Simulation summary

We ran DFT-PBEsol on monoclinic In2AlGaN4 (space group No. 8) (+1% biaxial strain in the (100) plane) and found that its longest Ga–neighbour distance in the first coordination sphere is 2.014 Å and its strain along the (100) plane normal is -0.673 %.
When monoclinic ordered Hf0.5Zr0.5O2 (space group No. 7) (at 7.5 GPa) is calculated with DFT-PBEsol (remark: doubtful), the longest Hf–neighbour distance in the first coordination sphere is 2.182 Å.